* Si(110) terminated by one H atom per outermost Si atom, reaction Si-H* + SiMe3(NMe2) → Si-SiMe3* + HNMe2 (ligand exchange on a hydrogen-ended surface), in-plane supercell area 1.25 nm²: r2SCAN+rVV10 (remark: not checked against measurements) adsorption energy before reaction (negative if bound) -0.41 eV, reaction energy (from the separated reactants to the separated products) 0.37 eV, reaction energy (from the separated reactants to the adsorbed products, before desorption) 0.04 eV, desorption energy of the gaseous product 0.33 eV